Simulation summary

## BaIr2Si2 (space group P21/c)
DFT-r2SCAN results
compression modulus: 129 GPa

## Zr3N2 (space group R-3c)
r2SCAN+rVV10 results
compression modulus: 210 GPa

## Cd4TeSe3 (space group I-42m, #121)
r2SCAN+rVV10 results
compression modulus: 51 GPa

## Pd6Al5 (space group Immm)
DFT-r2SCAN results
compression modulus: 152 GPa

## Hg3SeS2 (space group Cc, #9)
DFT-r2SCAN results
compression modulus: 55 GPa

## AgCu2SbTe4 (space group I-42m)
DFT-r2SCAN results
compression modulus: 50 GPa

## Ca2Al7 (space group R-3m, #166)
DFT-r2SCAN results
compression modulus: 65 GPa

## Ni2TiSn (space group Fm-3m)
r2SCAN+rVV10 results
compression modulus: 178 GPa